Calculated properties

r2SCAN molecular dynamics gives the silicon recoil atom in disilicon dinitride oxide (sinoite structure with axes ordered c < b < a, struck atom with 3 N and 1 O neighbours, 200-atom supercell at 0 K, kicked along [0.15 0.22 -1], 48° from pointing at a bonded neighbour, on a path that misses the N atom 3.1 Å ahead by 0.8 Å, one trajectory after a 61.6 eV recoil) (remark: may depend on what counts as a vacant site) a number of nitrogen vacancies remaining of 1, a number of oxygen vacancies remaining of 0.00 and a number of silicon vacancies remaining of 0.00.